Computed values

orthorhombic hafnium titanate(010) surface in P2₁2₁2, #18, thickness t = 7.6 Å
functional: revPBE
VBM depth below vacuum: 6.17 eV

HfTiN2 in P4/mmm, (110) surface, 8.7 Å film
functional: LDA
mean density of states in a window of roughly ±0.2 eV centred on E_F: 0.448 states/eV per atom